{"formula": "TiMnPb", "sg": "P63/mmc", "xc": "r2SCAN+rVV10", "remark": "doubtful", "enthalpy of formation [eV/atom]": -0.10}